DFT results

crystal & space group & theory & result \\
\hline
A15 Nb$_3$Os & - & WC & mean density of states in a window of roughly ±0.2 eV centred on E$_F$ 0.664 states/eV per atom \\
4H-gold & P6$_3$/mmc & LDA+SOC & mean density of states in a window of roughly ±0.2 eV centred on E$_F$ 0.309 states/eV per atom; average v$_F$ 12.04 10⁵ m/s \\